Calculated properties

Ni3 Sn2 Ti2 [R3m, no. 160] was studied in DFT-r2SCAN, where its permittivity at 633 nm (ε1) equals 9.2 and its permittivity at 633 nm (ε2) equals 16. Within DFT-r2SCAN, Ti3AsN2 [P63/mmc] is found to have a permittivity at 633 nm (ε1) of -12 and a permittivity at 633 nm (ε2) of 18. Within DFT-r2SCAN, Ag3 Cu1 La2 [Fmmm, no. 69] is found to have a permittivity at 633 nm (ε1) of -8.9 and a permittivity at 633 nm (ε2) of 7.4. As1 C2 In1 Mn4 [P-6m2, no. 187] was studied in DFT-r2SCAN, where its permittivity at 633 nm (ε1) equals 13 and its permittivity at 633 nm (ε2) equals 29. Zn5Ga4 [I4/mmm] was studied in DFT-r2SCAN, where its permittivity at 633 nm (ε1) equals -42 and its permittivity at 633 nm (ε2) equals 27. Within DFT-r2SCAN, Cu6 O8 Y1 [Fm-3m, no. 225] is found to have a permittivity at 633 nm (ε1) of 2.5 and a permittivity at 633 nm (ε2) of 5.1. Ag1 Au1 Mg1 [Cmcm, no. 63] was studied in DFT-r2SCAN, where its permittivity at 633 nm (ε1) equals -19 and its permittivity at 633 nm (ε2) equals 9.8. Ta7Nb9 [Pm-3m] was studied in DFT-r2SCAN, where its permittivity at 633 nm (ε1) equals -2.7 and its permittivity at 633 nm (ε2) equals 11. Within DFT-r2SCAN, Ba1 In4 Sn2 [P4_2/mnm, no. 136] is found to have a permittivity at 633 nm (ε1) of -20 and a permittivity at 633 nm (ε2) of 27. Pd6 Si4 Zr1 [P-6m2, no. 187] was studied in DFT-r2SCAN, where its permittivity at 633 nm (ε1) equals 3.7 and its permittivity at 633 nm (ε2) equals 18. Within DFT-r2SCAN, ditantalum silicide (Ta2Si) [Pnma, no. 62] is found to have a permittivity at 633 nm (ε1) of 4.3 and a permittivity at 633 nm (ε2) of 24. Ni5 Pt1 [P4/mmm, no. 123] was studied in DFT-r2SCAN, where its permittivity at 633 nm (ε1) equals -17 and its permittivity at 633 nm (ε2) equals 20. Cr1 O4 Pt1 [I4_1md, no. 109] was studied in DFT-r2SCAN, where its permittivity at 633 nm (ε1) equals 7.9 and its permittivity at 633 nm (ε2) equals 2.0. Within DFT-r2SCAN, Ag1 Ba2 Ga4 Sn3 [P-4m2, no. 115] is found to have a permittivity at 633 nm (ε1) of -0.38 and a permittivity at 633 nm (ε2) of 20. Within DFT-r2SCAN, C5 Hf5 Nb1 [C2/m, no. 12] is found to have a permittivity at 633 nm (ε1) of 3.9 and a permittivity at 633 nm (ε2) of 18. Ga2 Ni8 Sb1 [C2/m, no. 12] was studied in DFT-r2SCAN, where its permittivity at 633 nm (ε1) equals -7.0 and its permittivity at 633 nm (ε2) equals 16.